Computed values

crystal; case; method; remark; field-induced polarization perpendicular to the film at 1 MV/cm, for the softer field polarity [μC/cm²]; dielectric energy storage density under 1 MV/cm perpendicular to the film for the softer field sign [J/cm³]
SrTiO3 in its perovskite form; (111) film at +3% biaxial strain, space group Cc, pseudocubic axes a ≤ b ≤ c, single domain at 0 K and fixed strain; DFT-LDA; "the same calculation in r2SCAN+rVV10 missed its lab check; seems to include a switch that may be irreversible; the cell is polar, so this may be a frozen ferroelectric's response; r2SCAN+rVV10 missed a lab check of how strain shifts anatase's soft mode; omits the quantum motion that keeps real SrTiO3 non-polar"; 21.57; 3.79
perovskite cell of 8 SrTiO3 units with 4 of its strontium atoms replaced by barium; one quasi-random cell, (111) film at +2% biaxial strain, space group Cc, pseudocubic axes a ≤ b ≤ c, single domain at 0 K and fixed strain; DFT-LDA; "the same calculation in r2SCAN+rVV10 missed its lab check; for one orientation of the dopants; the cell is polar, so this may be a frozen ferroelectric's response; r2SCAN+rVV10 missed a lab check of how strain shifts anatase's soft mode; omits the quantum motion that keeps real SrTiO3 non-polar"; 8.06; 4.32
rutile cell of 16 TiO2 formula units with 2 Ti replaced with Al and 1 O atom removed; (001) film, biaxial strain η = -2%, minimum-energy configuration among those sampled, Cm space group, ideal rutile coordinates with a ≤ b, single domain, strain-clamped, at 0 K; GGA-PBEsol; "the same calculation in r2SCAN+rVV10 missed its lab check; the rutile cell can't hold a distortion that may lower it; functionals disagree on whether it's polar; seems to include a switch that may be irreversible; the cell is polar, so this may be a frozen ferroelectric's response; r2SCAN+rVV10 missed a lab check of how strain shifts anatase's soft mode; undoped rutile TiO2 comes out much too soft"; 24.89; 6.34
perovskite cell of 4 SrTiO3 units with 1 of its titanium atoms replaced by zirconium; (001) epilayer with 0% strain along both in-plane directions, space group P1, referred to pseudocubic axes a ≤ b, monodomain, constant strain, 0 K; GGA-PBEsol; "the same calculation in r2SCAN+rVV10 missed its lab check; for one orientation of the dopants; the cell is polar, so this may be a frozen ferroelectric's response; r2SCAN+rVV10 missed a lab check of how strain shifts anatase's soft mode; omits the quantum motion that keeps real SrTiO3 non-polar"; 4.91; 2.57
perovskite KTaO3; (001) film at -1% biaxial strain, space group P4mm, pseudocubic axes a ≤ b, single domain at 0 K and fixed strain; GGA-PBEsol; "the same calculation in r2SCAN+rVV10 missed its lab check; functionals disagree on how polar it is; seems to include a switch that may be irreversible; the cell is polar, so this may be a frozen ferroelectric's response; r2SCAN+rVV10 missed a lab check of how strain shifts anatase's soft mode; the soft mode is very sensitive to the pseudopotentials"; 35.82; 2.41
Al/Ta co-substituted rutile TiO2 (1 Al and 1 Ta per 8 f.u., each replacing one Ti); (110)-oriented film constrained to the RuO2 lattice, most stable arrangement tested, Cm phase, ideal rutile frame with a ≤ b, single-domain state at fixed strain and 0 K; GGA-PBEsol; "the same calculation in r2SCAN+rVV10 missed its lab check; for one orientation of the dopants; the field probably drives it into or near another form; the cell is polar, so this may be a frozen ferroelectric's response; r2SCAN+rVV10 missed a lab check of how strain shifts anatase's soft mode; undoped rutile TiO2 comes out much too soft"; 26.29; 13.03
TiO2 in the rutile structure with Al on 1 of the Ti sites and F on 1 of the O sites in 8 formula units; (110) film, biaxial strain η = 0%, minimum-energy configuration among those sampled, Cm space group, ideal rutile coordinates with a ≤ b, single domain, strain-clamped, at 0 K; GGA-PBEsol; "the same calculation in r2SCAN+rVV10 missed its lab check; the field probably drives it into or near another form; the cell is polar, so this may be a frozen ferroelectric's response; r2SCAN+rVV10 missed a lab check of how strain shifts anatase's soft mode; undoped rutile TiO2 comes out much too soft"; 19.51; 9.58
rutile TiO2 with 2 Ga for Ti and 1 O vacancy in 8 formula units; lowest arrangement found, (110) film at 0% biaxial strain, space group Cm, the ideal rutile cell's axes a ≤ b, single domain at 0 K and fixed strain; DFT-LDA; "the same calculation in r2SCAN+rVV10 missed its lab check; functionals disagree on whether it's polar; for one orientation of the dopants; r2SCAN+rVV10 missed a lab check of how strain shifts anatase's soft mode; undoped rutile TiO2 comes out much too soft"; 7.84; 4.03
rutile cell of 16 TiO2 formula units with 2 Ti replaced with Al and 1 O atom removed; lowest arrangement found, (110) film strained 50% of the way to the lattice of RuO2, space group Cm, the ideal rutile cell's axes a ≤ b, single domain at 0 K and fixed strain; GGA-PBEsol; "the same calculation in r2SCAN+rVV10 missed its lab check; the rutile cell can't hold a distortion that may lower it; for one orientation of the dopants; the cell is polar, so this may be a frozen ferroelectric's response; r2SCAN+rVV10 missed a lab check of how strain shifts anatase's soft mode; undoped rutile TiO2 comes out much too soft"; 7.87; 3.96
CaZrO3 in its perovskite form; (001) film at +3% biaxial strain, space group Cc, pseudocubic axes a ≤ b, single domain at 0 K and fixed strain; DFT-LDA; "not checked against measurements; r2SCAN+rVV10 missed a lab check of how strain shifts anatase's soft mode"; 1.66; 0.83
SrTiO3 in its perovskite form; (110) film clamped to the lattice of LaNiO3, space group Imm2, pseudocubic axes a ≤ b, single domain at 0 K and fixed strain; GGA-PBEsol; "the same calculation in r2SCAN+rVV10 missed its lab check; functionals disagree on whether it's polar; seems to include a switch that may be irreversible; the cell is polar, so this may be a frozen ferroelectric's response; r2SCAN+rVV10 missed a lab check of how strain shifts anatase's soft mode; omits the quantum motion that keeps real SrTiO3 non-polar"; 36.30; 4.75
SrTiO3 in its perovskite form; (001) film clamped to the lattice of CaRuO3, space group I4cm, pseudocubic axes a ≤ b, single domain at 0 K and fixed strain; r2SCAN+rVV10 with PBEsol's Born charges and ε∞; "this method missed its lab check; the cell is polar, so this may be a frozen ferroelectric's response; r2SCAN+rVV10 missed a lab check of how strain shifts anatase's soft mode; omits the quantum motion that keeps real SrTiO3 non-polar"; 6.29; 3.44
rutile cell of 8 TiO2 formula units with 2 Ti replaced with Y and 1 O atom removed; most stable configuration found, (101)-oriented film coherently strained on MoO2, P1 symmetry, axes of the ideal rutile cell, monodomain, 0 K, fixed strain; r2SCAN+rVV10 with PBEsol's Born charges and ε∞; "this method missed its lab check; r2SCAN+rVV10 missed a lab check of how strain shifts anatase's soft mode; undoped rutile TiO2 comes out much too soft"; 3.46; 1.74
perovskite cell of 4 SrTiO3 units with 1 of its strontium atoms replaced by barium; (110) film at -2% biaxial strain, space group Pmm2, pseudocubic axes a ≤ b, single domain at 0 K and fixed strain; GGA-PBEsol; "the same calculation in r2SCAN+rVV10 missed its lab check; functionals disagree on how polar it is; for one orientation of the dopants; seems to include a switch that may be irreversible; the cell is polar, so this may be a frozen ferroelectric's response; r2SCAN+rVV10 missed a lab check of how strain shifts anatase's soft mode; omits the quantum motion that keeps real SrTiO3 non-polar"; 55.21; 4.89
PbTiO3 in its perovskite form; (001) film, -3% epitaxial strain, P4mm phase, pseudocubic a ≤ b, monodomain, at constant strain and T = 0 K; DFT-LDA; "the same calculation in r2SCAN+rVV10 missed its lab check; functionals give different forms of the perovskite cell; the cell is polar, so this may be a frozen ferroelectric's response; r2SCAN+rVV10 missed a lab check of how strain shifts anatase's soft mode"; 2.13; 1.07
perovskite cell of 4 SrTiO3 units with 1 of its titanium atoms replaced by zirconium; fully strained (001) film on SrVO3, space group P4, axes apc ≤ bpc, single domain, T = 0 K, fixed strain; DFT-LDA; "the same calculation in r2SCAN+rVV10 missed its lab check; for one orientation of the dopants; the cell is polar, so this may be a frozen ferroelectric's response; r2SCAN+rVV10 missed a lab check of how strain shifts anatase's soft mode; omits the quantum motion that keeps real SrTiO3 non-polar"; 3.61; 1.81
rutile-type TiO2 with 1 Zr substituted for Ti per 8 formula units; (110) film clamped to the lattice of SnO2, space group P1, the ideal rutile cell's axes a ≤ b, single domain at 0 K and fixed strain; GGA-PBEsol; "the same calculation in r2SCAN+rVV10 missed its lab check; functionals give different space groups; for one orientation of the dopants; seems to include a switch that may be irreversible; the cell is polar, so this may be a frozen ferroelectric's response; r2SCAN+rVV10 missed a lab check of how strain shifts anatase's soft mode; undoped rutile TiO2 comes out much too soft"; 10.36; 2.93
perovskite cell of 4 SrTiO3 units with 3 of its strontium atoms replaced by barium; lowest arrangement found, (110) film clamped to the lattice of SrRuO3, space group Pmm2, pseudocubic axes a ≤ b, single domain at 0 K and fixed strain; r2SCAN+rVV10 with PBEsol's Born charges and ε∞; "this method missed its lab check; for one orientation of the dopants; the cell is polar, so this may be a frozen ferroelectric's response; r2SCAN+rVV10 missed a lab check of how strain shifts anatase's soft mode; omits the quantum motion that keeps real SrTiO3 non-polar"; 4.67; 2.47
rutile TiO2 with 1 Sn for Ti in 8 formula units; (110) film clamped to the lattice of IrO2, space group P1, the ideal rutile cell's axes a ≤ b, single domain at 0 K and fixed strain; GGA-PBEsol; "the same calculation in r2SCAN+rVV10 missed its lab check; seems to include a switch that may be irreversible; the cell is polar, so this may be a frozen ferroelectric's response; r2SCAN+rVV10 missed a lab check of how strain shifts anatase's soft mode; undoped rutile TiO2 comes out much too soft"; 33.95; 13.88
SrTiO3 (perovskite, 4 f.u. cell, 1 La in place of Sr, 1 Al in place of Ti); single-domain (001) film at 0 K, biaxial strain of +2%, lowest-energy atomic arrangement found, space group P1, pseudocubic basis with a ≤ b, constant-strain values; DFT-LDA; "the same calculation in r2SCAN+rVV10 missed its lab check; functionals disagree on how polar it is; for one orientation of the dopants; the cell is polar, so this may be a frozen ferroelectric's response; its symmetry isn't settled; r2SCAN+rVV10 missed a lab check of how strain shifts anatase's soft mode; omits the quantum motion that keeps real SrTiO3 non-polar"; 4.48; 1.95
rutile TiO2 with 1 Mg for Ti and 1 O vacancy in 8 formula units; lowest arrangement found, (110) film at 0% biaxial strain, space group Cm, the ideal rutile cell's axes a ≤ b, single domain at 0 K and fixed strain; GGA-PBEsol; "the same calculation in r2SCAN+rVV10 missed its lab check; for one orientation of the dopants; the cell is polar, so this may be a frozen ferroelectric's response; r2SCAN+rVV10 missed a lab check of how strain shifts anatase's soft mode; undoped rutile TiO2 comes out much too soft"; 8.59; 4.69
rutile TiO2 with 2 Al for Ti and 1 O vacancy in 8 formula units; lowest arrangement found, (110) film strained 50% of the way to the lattice of SnO2, space group Cm, the ideal rutile cell's axes a ≤ b, single domain at 0 K and fixed strain; DFT-LDA; "the same calculation in r2SCAN+rVV10 missed its lab check; functionals disagree on whether it's polar; the field probably drives it into or near another form; the cell is polar, so this may be a frozen ferroelectric's response; r2SCAN+rVV10 missed a lab check of how strain shifts anatase's soft mode; undoped rutile TiO2 comes out much too soft"; 13.92; 7.35
rutile TiO2 with 2 Al for Ti and 1 O vacancy in 8 formula units; lowest arrangement found, (100) film clamped to the lattice of RuO2, space group Cm, the ideal rutile cell's axes, single domain at 0 K and fixed strain; DFT-LDA; "the same calculation in r2SCAN+rVV10 missed its lab check; functionals give different space groups; the cell is polar, so this may be a frozen ferroelectric's response; r2SCAN+rVV10 missed a lab check of how strain shifts anatase's soft mode; undoped rutile TiO2 comes out much too soft"; 2.89; 1.45
perovskite cell of 4 SrTiO3 units with 1 of its strontium atoms replaced by barium; (001) film clamped to the lattice of LaNiO3, space group Cmm2, pseudocubic axes a ≤ b, single domain at 0 K and fixed strain; r2SCAN+rVV10 with PBEsol's Born charges and ε∞; "this method missed its lab check; for one orientation of the dopants; the cell is polar, so this may be a frozen ferroelectric's response; r2SCAN+rVV10 missed a lab check of how strain shifts anatase's soft mode; omits the quantum motion that keeps real SrTiO3 non-polar"; 2.97; 1.46